{"formula": "AlH2 adsorbed on Ru(0001)", "xc": "optB88-vdW//rev-vdW-DF2", "remark": "the same calculation in rev-vdW-DF2 missed its lab check", "formation energy (against Al(s) and H2(g)) [eV]": -1.77}